Computed values

We ran LAK on r2SCAN geometries on an O atom (bonded to 1 In and 3 Zn; 3.59 Å from the defect) at an O vacancy holding one H (charge +1; as H on metal; the missing O was bonded to 3 In and 1 Zn; nearest metals Zn at 1.6 Å, In at 2.1 Å, In at 2.6 Å, Zn at 3.0 Å and In at 3.0 Å) in non-crystalline In–Ga–Zn oxide with [In]:[Ga]:[Zn] = 5:1:3 (remark: such values missed their lab check; a learned potential made the glass) and found that its quadrupole coupling C_Q of ¹⁷O is 2.65 MHz.
When an O atom (bonded to 1 In and 3 Zn; 2.67 Å from the defect) at an O vacancy holding two H (charge 0; as two H on metals; the missing O was bonded to 1 In and 3 Zn; nearest metals Zn at 1.9 Å, Zn at 2.1 Å, In at 2.1 Å, Zn at 2.8 Å and Zn at 3.3 Å) in non-crystalline In–Ga–Zn oxide with [In]:[Ga]:[Zn] = 3:1:1 is calculated with DFT-r2SCAN (remark: such values missed their lab check; a learned potential made the glass), the quadrupole coupling C_Q of ¹⁷O is 1.96 MHz and the field-gradient asymmetry η is 0.28.
When an O atom (bonded to 2 Ga and 1 Zn at 1.84 to 2.04 Å) in InGaZnO₄ quenched into the amorphous state at 3 K ps⁻¹ (quenched sample no. 4, free of defects) is calculated with r2SCAN with semicore states (remark: such values missed their lab check; a learned potential made the glass), the quadrupole coupling C_Q of ¹⁷O is 5.17 MHz.
We ran DFT-r2SCAN on an O atom (bonded to 2 Ga and 1 Zn; 3.30 Å from the defect) at an O vacancy holding one H (charge +1; as H on metal; the missing O was bonded to 3 Ga; nearest metals Ga at 1.8 Å, Ga at 2.0 Å, Ga at 2.2 Å, Ga at 3.1 Å and Zn at 3.1 Å) in non-crystalline In–Ga–Zn oxide with [In]:[Ga]:[Zn] = 1:4:1 (remark: such values missed their lab check; a learned potential made the glass) and found that its quadrupole coupling C_Q of ¹⁷O is 5.48 MHz and its field-gradient asymmetry η is 0.57.
We ran HSE06 on r2SCAN geometries on an O atom (bonded to 1 In and 2 Ga; 2.80 Å from the defect) at an O vacancy holding one H (charge +1; as H on metal; the missing O was bonded to 2 In and 2 Ga; nearest metals Ga at 1.8 Å, Ga at 2.2 Å, In at 2.3 Å, In at 2.7 Å and Ga at 3.5 Å) in amorphous InGaO_x (In/Ga = 1/2) (remark: such values missed their lab check; a learned potential made the glass; includes a lasting rearrangement of the glass) and found that its quadrupole coupling C_Q of ¹⁷O is 5.30 MHz.
We ran HSE06 on r2SCAN geometries on an O atom (bonded to 2 In and 2 Zn at 1.90 to 2.27 Å) in non-crystalline In–Ga–Zn oxide with [In]:[Ga]:[Zn] = 4:2:3 (quenched sample no. 1, free of defects) (remark: such values missed their lab check; a learned potential made the glass; the sign means little, as η is near 1) and found that its quadrupole coupling C_Q of ¹⁷O is -1.34 MHz.
When an O atom (bonded to 2 In and 2 Zn; 3.79 Å from the defect) at interstitial H (charge -1; as H on metal; nearest metals In at 1.8 Å, Zn at 1.9 Å, Zn at 1.9 Å, Zn at 2.3 Å and Ga at 3.2 Å) in non-crystalline In–Ga–Zn oxide with [In]:[Ga]:[Zn] = 2:1:1 is calculated with LAK on r2SCAN geometries (remark: such values missed their lab check; a learned potential made the glass; usually not the lowest form at this charge), the quadrupole coupling C_Q of ¹⁷O is 1.62 MHz.
We ran HSE06 on r2SCAN geometries on an O atom (bonded to 1 In and 3 Zn; 3.70 Å from the defect) at interstitial H (charge +1; as a hydroxyl; nearest metals Zn at 2.4 Å, Zn at 2.4 Å, Zn at 2.5 Å, Zn at 2.7 Å and Zn at 2.8 Å) in non-crystalline In–Ga–Zn oxide with [In]:[Ga]:[Zn] = 1:1:4 (remark: such values missed their lab check; a learned potential made the glass) and found that its quadrupole coupling C_Q of ¹⁷O is 1.94 MHz.
When an O atom (bonded to 4 In at 2.15 to 2.34 Å) in a-In₂O₃ (quenched sample no. 3, free of defects) is calculated with DFT-r2SCAN (remark: such values missed their lab check; a learned potential made the glass), the quadrupole coupling C_Q of ¹⁷O is 1.77 MHz and the field-gradient asymmetry η is 0.75.
When an O atom (bonded to 3 In and 1 Zn; 3.77 Å from the defect) at interstitial H (charge -1; as a hydroxyl; nearest metals In at 2.6 Å, In at 2.6 Å, Zn at 2.7 Å, Zn at 2.8 Å and Zn at 3.0 Å) in non-crystalline In–Ga–Zn oxide with [In]:[Ga]:[Zn] = 2:1:2 is calculated with HSE06 on r2SCAN geometries (remark: such values missed their lab check; a learned potential made the glass; it may ionize in a larger cell; metals trap two of the electrons, and in HSE06 such forms are almost never as stable as charge +1; includes a lasting rearrangement of the glass), the quadrupole coupling C_Q of ¹⁷O is -2.12 MHz.
We ran DFT-r2SCAN on an O atom (bonded to 3 In and 1 Zn; 2.33 Å from the defect) at an O vacancy (charge +2; the missing O was bonded to 3 In and 1 Zn; nearest metals Zn at 1.9 Å, In at 2.3 Å, In at 2.6 Å, In at 2.7 Å and In at 3.2 Å) in amorphous InZnO_x (In/Zn = 2/1) (remark: such values missed their lab check; a learned potential made the glass) and found that its quadrupole coupling C_Q of ¹⁷O is 2.86 MHz and its field-gradient asymmetry η is 0.35.
When an O atom (bonded to 1 In and 2 Ga; 2.83 Å from the defect) at an O vacancy (charge 0; the missing O was bonded to 2 Ga and 1 Zn; nearest metals Zn at 1.6 Å, Ga at 1.6 Å, Ga at 1.6 Å, Ga at 3.1 Å and Ga at 3.3 Å) in non-crystalline In–Ga–Zn oxide with [In]:[Ga]:[Zn] = 1:2:1 is calculated with DFT-r2SCAN (remark: such values missed their lab check; a learned potential made the glass), the quadrupole coupling C_Q of ¹⁷O is 5.36 MHz and the field-gradient asymmetry η is 0.43.